DFT results

According to ωB97X-D3(BJ), a ligand-transfer intermediate in the gas-phase reaction WOF4 + BCl3 → WOClF3 + BCl2F (S = 0, new bonds formed and old bonds not yet broken) has a ΔS(298 K, 1 bar) relative to separated reactants of -162.9 J/(mol K) and a total Hirshfeld charge of the reactant 1 fragment of 0.13 e.
According to ωB97X-D3(BJ), the product complex (PC) of the gas-phase silylation reaction Zr(N(CH3)2)4 + Si2H6 → Zr(N(CH3)2)3(SiH3) + SiH3N(CH3)2 (S = 0) has a ΔS(298 K, 1 bar) relative to separated reactants of -193.5 J/(mol K) and a total Hirshfeld charge of the reactant 1 fragment of 0.15 e.
According to ωB97X-D3(BJ), the product complex for the gas-phase silylation reaction HfI4 + SiHCl3 → Hf(SiCl3)I3 + HI (S = 0) has a ΔS(298 K, 1 bar) relative to separated reactants of -146.7 J/(mol K), a length of the additional Hf-Cl bond between the two reactants of 2.72 Å, a Mayer bond order (MBO) of the additional Hf–Cl bond linking the reactants of 0.41 and a total Hirshfeld charge of the reactant 1 fragment of 0.03 e.
At the ωB97X-D3(BJ) level, the product complex of the gas-phase ligand exchange Rh(acac)(cod) + AlI3 → Rh(cod)I + Al(acac)I2 (singlet; acac: acetylacetonate, cod: 1,5-cyclooctadiene) shows a ΔS(298 K, 1 bar) relative to separated reactants of -196.5 J/(mol K), a length of the additional Rh-Al bond between the two reactants of 2.52 Å, a Mayer bond order (MBO) of the additional Rh–Al bond linking the reactants of 0.46, a length of the additional Rh-I bond between the two reactants of 2.61 Å, a Mayer bond order (MBO) of the additional Rh–I bond linking the reactants of 0.80 and a total Hirshfeld charge of the reactant 1 fragment of 0.25 e.
According to ωB97X-D3(BJ), the gas-phase adduct of RuCl4 with N2H4 preceding protonolysis to Ru(NH2NH)Cl3 and HCl (S = 0) (remark: a ground state's spin is unsure) has a ΔS(298 K, 1 bar) relative to separated reactants of -164.4 J/(mol K).
According to ωB97X-D3(BJ), the reactant complex of the gas-phase protolysis Nb(OH)2Cl3 + H2O → Nb(OH)3Cl2 + HCl (singlet) has a ΔS(298 K, 1 bar) relative to separated reactants of -128.6 J/(mol K) and a total Hirshfeld charge of the reactant 1 fragment of -0.17 e.
At the ωB97X-D3(BJ) level, the reactant complex of the gas-phase oxidative addition Ru(CH3)Cp(CO) + CH3CH2I → Ru(C2H5)(CH3)CpI(CO) (S = 0) shows a ΔS(298 K, 1 bar) relative to separated reactants of -181.2 J/(mol K) and a total Hirshfeld charge of the reactant 1 fragment of -0.20 e.
At the ωB97X-D3(BJ) level, the reactant complex of the gas-phase protolysis Sn(NH2)Cl + NH3 → Sn(NH2)2 + HCl (singlet) shows a ΔS(298 K, 1 bar) relative to separated reactants of -131.2 J/(mol K) and a total Hirshfeld charge of the reactant 1 fragment of -0.23 e.
According to ωB97X-D3(BJ), an intermediate in the oxidative addition reaction CoCl2 + N2H4 → Co(NH2)2Cl2 in the gas phase (quartet, with both the old and the new bonds) has a ΔS(298 K, 1 bar) relative to separated reactants of -137.5 J/(mol K), a total Hirshfeld charge of the reactant 1 fragment of -0.36 e and a spin density summed over the first reactant's atoms of 2.87.
At the ωB97X-D3(BJ) level, the reactant complex of the gas-phase reaction Hf(CH3)2Cp2 + Si(OH)3(Si(OH)3) → Hf(Si(OH)3)(CH3)2Cp + Si(OH)3(cyclo[CHCHCHCHCH]) (singlet; second reactant: a molecular model of an oxygen vacancy, which is an Si-Si bond; surface modeled: silica) shows a ΔS(298 K, 1 bar) relative to separated reactants of -191.5 J/(mol K) and a total Hirshfeld charge of the reactant 1 fragment of 0.00 e.
According to ωB97X-D3(BJ), the pre-reaction complex of the gas-phase ligand exchange RhF6 + TiCl4 → RhClF5 + TiCl3F (spin quartet) has a ΔS(298 K, 1 bar) relative to separated reactants of -142.7 J/(mol K), a length of the additional F-Ti bond between the two reactants of 2.11 Å, a Mayer bond order (MBO) of the additional F–Ti bond linking the reactants of 0.33, a total Hirshfeld charge of the reactant 1 fragment of -0.21 e and a spin density summed over the first reactant's atoms of 2.00.
At the ωB97X-D3(BJ) level, the reactant complex of the gas-phase ligand exchange MoF5 + BCl3 → MoClF4 + BCl2F (doublet) shows a ΔS(298 K, 1 bar) relative to separated reactants of -149.4 J/(mol K), a total Hirshfeld charge of the reactant 1 fragment of -0.19 e and a spin density summed over the first reactant's atoms of 0.99.